First-principles data

bismuthinite (Bi2S3), (100) biaxial strain, ε = +1.5% | r2SCAN+rVV10 | harmonic mean of the directional hole effective masses 1.641 m0
C4H9NO2Se [P-1] | r2SCAN+D3(BJ) (remark: doubtful) | harmonic mean of the directional hole effective masses 2.636 m0
Ag1 Mg1 Rb1 Te2 [Cmme] | PBEsol (remark: doubtful) | harmonic mean of the directional hole effective masses 0.631 m0
N3 Sr3 V1 [Cmcm] | r2SCAN (remark: doubtful) | harmonic mean of the directional hole effective masses 2.271 m0
Ge1 N8 Si4 Sn1 [I-4] | rSCAN | harmonic mean of the directional hole effective masses 1.535 m0
Fe1 Nb2 S6 [Cm] | r2SCAN+D3(BJ) (remark: doubtful) | harmonic mean of the directional hole effective masses 2.462 m0
MnC18N5H16O4 [P-1], +4.5% uniaxial strain along [001] | HSE06 (remark: doubtful) | harmonic mean of the directional hole effective masses 1.873 m0
In1 La1 Rb2 Te4 [P2/m] | r2SCAN | harmonic mean of the directional hole effective masses 0.429 m0 | Voigt–Reuss–Hill shear modulus 13.22 GPa | E_Hill 34.18 GPa | Poisson's ratio from the Hill-averaged bulk and shear moduli 0.292 | polycrystalline longitudinal elastic wave velocity vl 3.012 km/s
Ga1 Li3 N2 [Ia-3], biaxially strained by -3% in the (110) plane, cell otherwise fixed | r2SCAN+D3(BJ) | harmonic mean of the directional hole effective masses 0.747 m0
Li4 Nb4 O7 S1 [Cm], (001) biaxial strain, ε = +2.25% | BEEF-vdW | harmonic mean of the directional hole effective masses 0.761 m0
ramsdellite-type TiO2, uniaxial ε_[010] = +3%, ε⊥ = 0 | PBEsol | harmonic mean of the directional hole effective masses 1.579 m0 | strain energy Es 10.52 meV per atom | uniaxial stress σ (positive in tension) 9.585 GPa; vs experiment: unstrained TiO2 (anatase, I41/amd): hole mass = 0.8 m_e (298 K)
α-AgSbS2 [C2/c] | PBEsol (remark: doubtful) | harmonic mean of the directional hole effective masses 0.896 m0